First-principles data

When a Br atom (bonded to Hf, and to Zr of the surface; accepting an H bond from O; one of 2 alike) of intact adsorbed HfBr4 on hydroxylated m-ZrO$_2$(-111) at a bridging OH coverage of 4.5 nm⁻² (coverage 0.75 × 10¹⁴ cm⁻²) is calculated with r²SCAN+rVV10 (remark: a bond of the surface opens), the bond length Br-Hf is 2.59 Å, the bond length Br-Zr (to the surface) is 3.08 Å, the hydrogen-bond length from H to its acceptor (accepted from O) is 2.71 Å and the height above the adsorbate-free surface's top heavy atom is 1.3 Å.